{"formula": "Mg2Y2LuIn", "sg": "P-3m1", "xc": "r2SCAN", "unit-cell edge length a [Å]": 5.299, "c-axis lattice parameter [Å]": 6.494, "ρ_calc [g/cc]": 5.428, "average nearest-neighbor distance [Å]": 3.168, "shortest bond length from Mg to its first coordination sphere [Å]": 3.135, "distance from magnesium to the furthest atom in its first coordination sphere [Å]": 3.789}
{"formula": "ullmannite-type BiIrSe", "xc": "PET-MAD-S 1.6 (machine-learned potential)", "mean phonon thermal conductivity κph at a temperature of 300 K [W/mK]": 14.03, "average lattice thermal conductivity of the isotopically pure crystal at room temperature [W/mK]": 14.12}
{"formula": "Mg4SSe2Te", "sg": "P-4m2", "xc": "r2SCAN", "average electron effective mass [m_0]": 0.23}
{"formula": "AlZn2Au3", "sg": "Cmmm", "xc": "PBEsol", "remark": "without LO-TO splitting", "highest-frequency Γ mode without LO–TO splitting [1/cm]": 256}